First-principles data

- amorphous InGaZnO4, O vacancy (charge +1; the missing O was bonded to 3 In and 1 Zn; nearest metals In at 1.8 Å, Zn at 1.9 Å, In at 2.5 Å, In at 2.6 Å and Ga at 3.5 Å): r2SCAN (remark: not checked against measurements; a learned potential made the glass; this form is never the stable one in HSE06) In, Ga and H hyperfine-induced ESR width (SD of the full spectrum about its centre) 304.3 mT, overall ESR hyperfine broadening from In, Ga and H nuclei (standard deviation σ, single dominant nucleus excluded) 5.6 mT, fractional spin participation ratio in a supercell of approximately 170 atoms 0.044